DFT results

- ZnGa5O8 in F-43m: r2SCAN, for the best-conducting or the mean polarisation photon energy for an interband contribution of 1 to the imaginary permittivity (light polarized along the best-conducting direction or polarization-averaged) 0.92 eV, lowest plasmon energy ħω_p (highest-conductivity or averaged polarization) 1.90 eV
- Ca5Ir3O12 in P-62m: r2SCAN, for the best-conducting or the mean polarisation photon energy for an interband contribution of 1 to the imaginary permittivity (light polarized along the best-conducting direction or polarization-averaged) 1.00 eV
- ZnB4N4 in P-6m2: r2SCAN+rVV10, for the best-conducting or the mean polarisation photon energy for an interband contribution of 1 to the imaginary permittivity (light polarized along the best-conducting direction or polarization-averaged) 2.37 eV, lowest plasmon energy ħω_p (highest-conductivity or averaged polarization) 1.47 eV
- Sr4La5C18 in P4/mmm: r2SCAN, for the best-conducting or the mean polarisation photon energy for an interband contribution of 1 to the imaginary permittivity (light polarized along the best-conducting direction or polarization-averaged) 0.53 eV, lowest plasmon energy ħω_p (highest-conductivity or averaged polarization) 2.17 eV
- Na3Sc3Zr2O6N2 in R-3m: r2SCAN+rVV10, for the best-conducting or the mean polarisation photon energy for an interband contribution of 1 to the imaginary permittivity (light polarized along the best-conducting direction or polarization-averaged) 2.38 eV, lowest plasmon energy ħω_p (highest-conductivity or averaged polarization) 1.86 eV
- SmAl2C2 in P-3m1: r2SCAN, for the best-conducting or the mean polarisation photon energy for an interband contribution of 1 to the imaginary permittivity (light polarized along the best-conducting direction or polarization-averaged) 1.07 eV
- Ca2YS3 in P-3m1: r2SCAN+rVV10, for the best-conducting or the mean polarisation photon energy for an interband contribution of 1 to the imaginary permittivity (light polarized along the best-conducting direction or polarization-averaged) 0.96 eV, lowest plasmon energy ħω_p (highest-conductivity or averaged polarization) 1.92 eV
- Ca4DyO5 in R-3m: r2SCAN, for the best-conducting or the mean polarisation photon energy for an interband contribution of 1 to the imaginary permittivity (light polarized along the best-conducting direction or polarization-averaged) 1.19 eV, lowest plasmon energy ħω_p (highest-conductivity or averaged polarization) 2.00 eV
- Ga2VO4 in Imma, wavelength: 633, thickness: 10: r2SCAN, for the best-conducting or the mean polarisation photon energy for an interband contribution of 1 to the imaginary permittivity (light polarized along the best-conducting direction or polarization-averaged) 0.37 eV
- Ta3N2 in P63/mmc: r2SCAN+rVV10, for the best-conducting or the mean polarisation photon energy for an interband contribution of 1 to the imaginary permittivity (light polarized along the best-conducting direction or polarization-averaged) 0.47 eV
- ScSnS2 in R-3m: r2SCAN+rVV10, for the best-conducting or the mean polarisation photon energy for an interband contribution of 1 to the imaginary permittivity (light polarized along the best-conducting direction or polarization-averaged) 0.31 eV
- Na2CrO2 in P-3m1: r2SCAN, for the best-conducting or the mean polarisation photon energy for an interband contribution of 1 to the imaginary permittivity (light polarized along the best-conducting direction or polarization-averaged) 0.60 eV, lowest plasmon energy ħω_p (highest-conductivity or averaged polarization) 2.25 eV
- 3R-TaS2: r2SCAN, for the best-conducting or the mean polarisation photon energy for an interband contribution of 1 to the imaginary permittivity (light polarized along the best-conducting direction or polarization-averaged) 1.95 eV, lowest plasmon energy ħω_p (highest-conductivity or averaged polarization) 1.16 eV
- YSnSe3 in Imm2: r2SCAN, for the best-conducting or the mean polarisation photon energy for an interband contribution of 1 to the imaginary permittivity (light polarized along the best-conducting direction or polarization-averaged) 0.89 eV, lowest plasmon energy ħω_p (highest-conductivity or averaged polarization) 0.86 eV
- Li2Zr3N4 in P-3m1: r2SCAN, for the best-conducting or the mean polarisation photon energy for an interband contribution of 1 to the imaginary permittivity (light polarized along the best-conducting direction or polarization-averaged) 0.78 eV, lowest plasmon energy ħω_p (highest-conductivity or averaged polarization) 0.65 eV
- La2AlI2 in P-3m1: r2SCAN, for the best-conducting or the mean polarisation photon energy for an interband contribution of 1 to the imaginary permittivity (light polarized along the best-conducting direction or polarization-averaged) 0.44 eV
- NaTa2CN2 in P-3m1: r2SCAN, for the best-conducting or the mean polarisation photon energy for an interband contribution of 1 to the imaginary permittivity (light polarized along the best-conducting direction or polarization-averaged) 0.75 eV
- CaTaN2 in R-3m: r2SCAN, for the best-conducting or the mean polarisation photon energy for an interband contribution of 1 to the imaginary permittivity (light polarized along the best-conducting direction or polarization-averaged) 0.61 eV, lowest plasmon energy ħω_p (highest-conductivity or averaged polarization) 1.94 eV
- NaSrS in P4/nmm: r2SCAN, for the best-conducting or the mean polarisation photon energy for an interband contribution of 1 to the imaginary permittivity (light polarized along the best-conducting direction or polarization-averaged) 1.49 eV, lowest plasmon energy ħω_p (highest-conductivity or averaged polarization) 1.49 eV
- Al5SiP4 in R3m: r2SCAN, for the best-conducting or the mean polarisation photon energy for an interband contribution of 1 to the imaginary permittivity (light polarized along the best-conducting direction or polarization-averaged) 0.66 eV
- Ba3Ta5O15 in P4/mbm: r2SCAN, for the best-conducting or the mean polarisation photon energy for an interband contribution of 1 to the imaginary permittivity (light polarized along the best-conducting direction or polarization-averaged) 4.21 eV, lowest plasmon energy ħω_p (highest-conductivity or averaged polarization) 1.53 eV
- C11b WSi2: r2SCAN, for the best-conducting or the mean polarisation photon energy for an interband contribution of 1 to the imaginary permittivity (light polarized along the best-conducting direction or polarization-averaged) 1.04 eV, lowest plasmon energy ħω_p (highest-conductivity or averaged polarization) 0.57 eV
- Sc3HfN4 in Cmmm: r2SCAN+rVV10, for the best-conducting or the mean polarisation photon energy for an interband contribution of 1 to the imaginary permittivity (light polarized along the best-conducting direction or polarization-averaged) 0.55 eV, lowest plasmon energy ħω_p (highest-conductivity or averaged polarization) 1.87 eV
- SrPtSb in P-6m2: r2SCAN, for the best-conducting or the mean polarisation photon energy for an interband contribution of 1 to the imaginary permittivity (light polarized along the best-conducting direction or polarization-averaged) 0.87 eV
- Hg4Ni4OF13 in F-43m: r2SCAN, for the best-conducting or the mean polarisation photon energy for an interband contribution of 1 to the imaginary permittivity (light polarized along the best-conducting direction or polarization-averaged) 0.93 eV, lowest plasmon energy ħω_p (highest-conductivity or averaged polarization) 0.81 eV
- AgPdAl2O4 in R-3m: r2SCAN, for the best-conducting or the mean polarisation photon energy for an interband contribution of 1 to the imaginary permittivity (light polarized along the best-conducting direction or polarization-averaged) 0.65 eV
- Y2ZrN3 in P-3m1: r2SCAN, for the best-conducting or the mean polarisation photon energy for an interband contribution of 1 to the imaginary permittivity (light polarized along the best-conducting direction or polarization-averaged) 0.37 eV, lowest plasmon energy ħω_p (highest-conductivity or averaged polarization) 1.96 eV
- In4Ge4O13F in F-43m: r2SCAN+rVV10, for the best-conducting or the mean polarisation photon energy for an interband contribution of 1 to the imaginary permittivity (light polarized along the best-conducting direction or polarization-averaged) 0.65 eV, lowest plasmon energy ħω_p (highest-conductivity or averaged polarization) 1.25 eV
- Ba6O5 in P4/mmm: r2SCAN, for the best-conducting or the mean polarisation photon energy for an interband contribution of 1 to the imaginary permittivity (light polarized along the best-conducting direction or polarization-averaged) 0.90 eV, lowest plasmon energy ħω_p (highest-conductivity or averaged polarization) 0.92 eV
- Sc2NF2 in P-3m1: r2SCAN, for the best-conducting or the mean polarisation photon energy for an interband contribution of 1 to the imaginary permittivity (light polarized along the best-conducting direction or polarization-averaged) 2.28 eV, lowest plasmon energy ħω_p (highest-conductivity or averaged polarization) 2.16 eV
- InSnS2 in R-3m: r2SCAN+rVV10, for the best-conducting or the mean polarisation photon energy for an interband contribution of 1 to the imaginary permittivity (light polarized along the best-conducting direction or polarization-averaged) 0.70 eV
- Na2Ca2N in R-3m: r2SCAN+rVV10, for the best-conducting or the mean polarisation photon energy for an interband contribution of 1 to the imaginary permittivity (light polarized along the best-conducting direction or polarization-averaged) 1.47 eV, lowest plasmon energy ħω_p (highest-conductivity or averaged polarization) 2.81 eV